DFT results

aqueous [Ba(C3H3O4)(H2O)8]⁺, capped square antiprismatic, singlet, ligand bound by 1 carboxyl O, protonated at carboxyl O; ligand, in any protonation state: malonate | B3LYP-D4/C-PCM with no outer waters | highest harmonic wavenumber 3850 cm-1
[Mn(C5H7O2)(H2O)4]²⁺ complex in water, octahedral, quintet, ligand bound by 2 carbonyl O; ligand, in any protonation state: acetylacetonate | B3LYP-D4/C-PCM with no outer waters | highest harmonic wavenumber 3824 cm-1
WO2(H3SiO4)2(OH)⁻ (aq), distorted trigonal bipyramidal, singlet, ligand bound by 2 O, protonated at O ×6; ligand, in any protonation state: silicate | B3LYP-D4/C-PCM with no outer waters | highest harmonic wavenumber 3815 cm-1
[Ce(C7H5O2)(H2O)7]²⁺ complex in water, capped square antiprismatic, doublet, ligand bound by 2 carboxyl O; ligand, in any protonation state: benzoate | B3LYP-D4/C-PCM with no outer waters | highest harmonic wavenumber 3842 cm-1
[BaBr(H2O)7]+ in water, distorted dodecahedral, singlet | B3LYP-D4/C-PCM with no outer waters | highest harmonic wavenumber 3850 cm-1
[Ru(C6H4O2)3]³⁻ in aqueous solution, octahedral, doublet, ligand bound by 6 phenolic O; ligand, in any protonation state: catecholate | B3LYP-D4/C-PCM with no outer waters | highest harmonic wavenumber 3184 cm-1
neutral complex [Pt(C6H5N3)(OH)4(H2O)] in water, octahedral, singlet, ligand bound by 1 ring N, protonated at ring N; ligand, in any protonation state: benzotriazole | B3LYP-D4/C-PCM with no outer waters | highest harmonic wavenumber 3767 cm-1